| crystal | system | theory | remark | result |
|---|---|---|---|---|
| amorphous GaZnO_x (Ga/Zn = 1/2) | O atom (bonded to 1 Ga and 3 Zn; 3.93 Å from the defect) at an O vacancy holding two H (charge +2; as one H on metal and a hydroxyl; the missing O was bonded to 1 Ga and 3 Zn; nearest metals Zn at 1.7 Å, Zn at 2.0 Å, Zn at 2.9 Å, Ga at 3.0 Å and Zn at 3.1 Å) | HSE06 on r²SCAN geometries | such values missed their lab check; a learned potential made the glass; includes a lasting rearrangement of the glass | C_Q(¹⁷O) -3.06 MHz |
| amorphous In-Ga-Zn-O (In:Ga:Zn = 5:1:6) | O atom (bonded to 2 In and 2 Zn; to 2 In and 1 Zn without the defect; 3.29 Å from the defect) at an O vacancy with one H 2.5 Å away (charge -1; as H on metal; the missing O was bonded to 3 In; the metals nearest to the vacant site are In at 1.9 Å, In at 2.2 Å, In at 2.4 Å, In at 2.5 Å and Ga at 3.6 Å) | r²SCAN | such values missed their lab check; a learned potential made the glass; it may ionize in a larger cell; metals trap two of the electrons, and in HSE06 such forms are almost never as stable as charge +1; includes a lasting rearrangement of the glass | C_Q(¹⁷O) 3.97 MHz; EFG asymmetry parameter η 0.16 |
| amorphous In-Ga-Zn oxide (In:Ga:Zn = 2:3:1) | O atom (bonded to 2 In and 1 Ga at 1.87 to 2.11 Å), defect-free, quenched sample 6 | LAK on r²SCAN geometries | such values missed their lab check; a learned potential made the glass | C_Q(¹⁷O) 3.92 MHz |
| In2O3 with an amorphous structure | O atom (bonded to 4 In; 3.68 Å from the defect) at interstitial H (charge -1; as a hydroxyl; nearest metals In at 2.5 Å, In at 2.6 Å, In at 2.8 Å, In at 2.9 Å and In at 3.3 Å) | HSE06 on r²SCAN geometries | such values missed their lab check; a learned potential made the glass; it may ionize in a larger cell; metals trap two of the electrons, and in HSE06 such forms are almost never as stable as charge +1; the sign means little, as η is near 1 | C_Q(¹⁷O) -1.04 MHz |
| amorphous GaZnO_x (Ga/Zn = 1/1) | O atom (bonded to 2 Ga and 1 Zn at 1.81 to 1.95 Å), pristine, quenched model 3 | r²SCAN with semicore states | such values missed their lab check; a learned potential made the glass | C_Q(¹⁷O) 6.14 MHz |
| amorphous In-Ga-Zn oxide (In:Ga:Zn = 1:2:1) | O atom (bonded to 1 In, 1 Ga and 1 Zn; 2.66 Å from the defect) at interstitial H (charge +1; as a hydroxyl; nearest metals Ga at 2.4 Å, Zn at 2.6 Å, Ga at 2.7 Å, Ga at 3.3 Å and In at 3.4 Å) | HSE06 on r²SCAN geometries | such values missed their lab check; a learned potential made the glass | C_Q(¹⁷O) 6.13 MHz |
| amorphous GaZnO_x (Ga/Zn = 5/1) | O atom (neighbours Ga at 1.83 Å (which has 5 O), Ga at 1.90 Å (4 O), Zn at 1.99 Å (4 O); 1.79 Å from the defect) at an O vacancy with one H 3.9 Å away (charge -1; as H on metal; the missing O was bonded to 2 Ga and 2 Zn; the metals nearest to the vacant site are Ga at 1.4 Å, Ga at 1.7 Å, Ga at 2.1 Å, Ga at 3.0 Å and Ga at 3.6 Å) | r²SCAN | such values missed their lab check; a learned potential made the glass; metals trap two of the electrons | C_Q(¹⁷O) 4.79 MHz; EFG asymmetry parameter η 0.34 |
| amorphous In-Ga-Zn-O (In:Ga:Zn = 2:1:1) | O atom (bonded to 3 In and 1 Ga; 3.36 Å from the defect) at interstitial H (charge -1; as a hydroxyl; nearest metals In at 2.4 Å, Ga at 2.5 Å, In at 2.8 Å, In at 2.8 Å and In at 3.2 Å) | LAK on r²SCAN geometries | such values missed their lab check; a learned potential made the glass; it may ionize in a larger cell; metals trap two of the electrons, and in HSE06 such forms are almost never as stable as charge +1; includes a lasting rearrangement of the glass | C_Q(¹⁷O) 1.93 MHz |
| amorphous In-Ga-Zn-O (In:Ga:Zn = 1:1:2) | O atom (of a hydroxyl; neighbours Zn at 1.94 Å (which has 4 O), Zn at 2.07 Å (4 O), In at 2.30 Å (6 O); H at 0.985 Å; 0.99 Å from the defect) at an O vacancy holding two H (charge +2; as one H on metal and a hydroxyl; the missing O was bonded to 2 In and 2 Zn; nearest metals Zn at 1.9 Å, In at 2.2 Å, In at 2.5 Å, Zn at 2.6 Å and Ga at 3.3 Å) | HSE06 on r²SCAN geometries | such values missed their lab check; a learned potential made the glass | C_Q(¹⁷O) -4.64 MHz; EFG asymmetry parameter η 0.48 |
| amorphous InGaO_x (In/Ga = 2/1) | O atom (bonded to 1 In and 2 Ga; 3.43 Å from the defect) at an O vacancy holding two H (charge +2; as one H on metal and a hydroxyl; the missing O was bonded to 2 In and 2 Ga; nearest metals Ga at 1.8 Å, Ga at 1.9 Å, In at 2.7 Å, In at 3.2 Å and Ga at 3.5 Å) | r²SCAN | such values missed their lab check; a learned potential made the glass; includes a lasting rearrangement of the glass | C_Q(¹⁷O) 5.36 MHz; EFG asymmetry parameter η 0.63 |
| amorphous In-Ga-Zn-O (In:Ga:Zn = 3:1:2) | O atom (bonded to 4 In; 2.55 Å from the defect) at an O vacancy (charge +2; the missing O was bonded to 2 In, 1 Ga and 1 Zn; nearest metals In at 1.9 Å, Ga at 2.0 Å, In at 2.6 Å, In at 2.9 Å and Zn at 3.2 Å) | r²SCAN | such values missed their lab check; a learned potential made the glass; includes a lasting rearrangement of the glass; the sign means little, as η is near 1 | C_Q(¹⁷O) -2.68 MHz; EFG asymmetry parameter η 0.96 |
| amorphous In-Ga-Zn-O (In:Ga:Zn = 1:3:6) | O atom (bonded to 1 In, 1 Ga and 1 Zn; 2.71 Å from the defect) at an O vacancy holding two H (charge +2; as one H on metal and a hydroxyl; the missing O was bonded to 3 In and 1 Zn; nearest metals In at 2.2 Å, In at 2.4 Å, Zn at 2.5 Å, In at 3.1 Å and In at 3.2 Å) | r²SCAN | such values missed their lab check; a learned potential made the glass | C_Q(¹⁷O) 3.41 MHz; EFG asymmetry parameter η 0.40 |
| amorphous In-Ga oxide (In:Ga = 3:1) | O atom (bonded to 4 In at 2.14 to 2.25 Å), defect-free, quenched sample 5 | LAK on r²SCAN geometries | such values missed their lab check; a learned potential made the glass | C_Q(¹⁷O) -1.46 MHz |
| amorphous In-Ga-Zn-O (In:Ga:Zn = 10:1:1) | O atom (bonded to 2 In and 1 Ga; 2.85 Å from the defect) at an O vacancy holding one H (charge +1; as H on metal; the missing O was bonded to 3 In and 1 Ga; nearest metals Ga at 1.9 Å, In at 2.3 Å, In at 2.5 Å, In at 2.8 Å and In at 3.5 Å) | LAK on r²SCAN geometries | such values missed their lab check; a learned potential made the glass | C_Q(¹⁷O) 4.54 MHz |
| amorphous In-Zn oxide (In:Zn = 1:3) | O atom (bonded to 2 In and 2 Zn; 2.92 Å from the defect) at an O vacancy holding one H (charge +1; as H on metal; the missing O was bonded to 4 Zn; nearest metals Zn at 1.9 Å, Zn at 2.0 Å, Zn at 2.0 Å, Zn at 3.0 Å and Zn at 3.5 Å) | LAK on r²SCAN geometries | such values missed their lab check; a learned potential made the glass; the sign means little, as η is near 1 | C_Q(¹⁷O) -2.20 MHz |
| amorphous In-Ga-Zn oxide (In:Ga:Zn = 4:2:3) | O atom (bonded to 4 In; 3.74 Å from the defect) at an O vacancy with one H 3.4 Å away (charge -1; as H on metal; the missing O was bonded to 1 In, 1 Ga and 2 Zn; the metals nearest to the vacant site are In at 1.4 Å, In at 2.1 Å, In at 2.1 Å, Zn at 3.0 Å and Ga at 3.4 Å) | HSE06 on r²SCAN geometries | such values missed their lab check; a learned potential made the glass; metals trap two of the electrons, and in HSE06 such forms are almost never as stable as charge +1 | C_Q(¹⁷O) -1.85 MHz |
| amorphous In-Zn oxide (In:Zn = 2:1) | O atom (bonded to 3 In and 1 Zn; 2.72 Å from the defect) at an O vacancy holding one H (charge +1; as H on metal; the missing O was bonded to 2 In and 2 Zn; nearest metals Zn at 1.8 Å, Zn at 2.0 Å, In at 2.1 Å, In at 3.0 Å and In at 3.7 Å) | LAK on r²SCAN geometries | such values missed their lab check; a learned potential made the glass; includes a lasting rearrangement of the glass | C_Q(¹⁷O) 2.75 MHz |
| amorphous InGaO_x (In/Ga = 1/2) | O atom (bonded to 1 In and 2 Ga at 1.81 to 2.08 Å), pristine, quenched model 8 | r²SCAN with semicore states | such values missed their lab check; a learned potential made the glass | C_Q(¹⁷O) 4.71 MHz |
| amorphous In-Ga-Zn oxide (In:Ga:Zn = 1:4:1) | O atom (bonded to 1 In, 2 Ga and 1 Zn at 1.94 to 2.12 Å), defect-free, quenched sample 8 | r²SCAN with semicore states | such values missed their lab check; a learned potential made the glass; the sign means little, as η is near 1 | C_Q(¹⁷O) 3.83 MHz |
| amorphous InGaO_x (In/Ga = 1/1) | O atom (bonded to 1 In and 2 Ga; 3.32 Å from the defect) at an O vacancy (charge 0; the missing O was bonded to 1 In and 2 Ga; nearest metals In at 1.5 Å, Ga at 1.8 Å, Ga at 2.5 Å, Ga at 3.0 Å and Ga at 3.6 Å) | r²SCAN | such values missed their lab check; a learned potential made the glass | C_Q(¹⁷O) 4.90 MHz; EFG asymmetry parameter η 0.24 |
| amorphous In-Ga-Zn oxide (In:Ga:Zn = 4:1:1) | O atom (bonded to 3 In; 3.10 Å from the defect) at an O vacancy holding one H (charge +1; as H on metal; the missing O was bonded to 4 In; nearest metals In at 2.1 Å, In at 2.3 Å, In at 2.5 Å, In at 2.6 Å and Ga at 3.3 Å) | LAK on r²SCAN geometries | such values missed their lab check; a learned potential made the glass | C_Q(¹⁷O) 5.57 MHz |
| amorphous GaZnO_x (Ga/Zn = 2/1) | O atom (bonded to 2 Ga and 1 Zn; 3.23 Å from the defect) at interstitial H (charge +1; as a hydroxyl; nearest metals Ga at 2.4 Å, Ga at 2.6 Å, Zn at 2.6 Å, Ga at 2.6 Å and Zn at 3.2 Å) | r²SCAN | such values missed their lab check; a learned potential made the glass | C_Q(¹⁷O) 5.48 MHz; EFG asymmetry parameter η 0.47 |
| amorphous In-Ga-Zn oxide (In:Ga:Zn = 2:1:3) | O atom (bonded to 2 In and 2 Zn at 1.99 to 2.22 Å), defect-free, quenched sample 3 | LAK on r²SCAN geometries | such values missed their lab check; a learned potential made the glass | C_Q(¹⁷O) -3.47 MHz |
| amorphous InZnO_x (In/Zn = 1/2) | O atom (bonded to 1 In and 3 Zn; 3.84 Å from the defect) at interstitial H (charge -1; as a hydroxyl; nearest metals Zn at 2.4 Å, Zn at 2.4 Å, Zn at 2.4 Å, Zn at 2.4 Å and In at 2.5 Å) | LAK on r²SCAN geometries | such values missed their lab check; a learned potential made the glass; it may ionize in a larger cell; metals trap two of the electrons, and in HSE06 such forms are almost never as stable as charge +1 | C_Q(¹⁷O) -2.15 MHz |